Cu2BeSiSe4 (I-42m, #121), temperature: 300 by Boltzmann equation in PET-MAD, on a structure that the potential relaxed and DFT didn't → ratio of coherences' conductivity κ_C to total lattice thermal conductivity at room temperature (Boltzmann equation, machine-learned force field) 1.48 %, 4-phonon scattering normalised by total scattering for heat-transporting modes at room temperature (phonon Boltzmann equation, MLFF) 12.0 %, MLIP-BTE mean free path Λ_50 at 50% thermal conductivity accumulation at room temperature 112.8 nm, κ_ph(300 K) along a from Boltzmann transport with a machine-learned force field 8.87 W/(m K), κ_L along b at room temperature (BTE, MLIP) 8.87 W/(m K), phonon thermal conductivity along the c axis at room temperature from the BTE with an ML potential 7.06 W/(m K)